When a (112)-oriented surface of HfNi₂Si₂ in #139 (treated as non-magnetic) is calculated with PBEsol, the vacuum work function is 4.7 eV.
When eta-Ti3N2 in R-3m is calculated with rev-vdW-DF2, the volume per atom is 11 A^3/atom.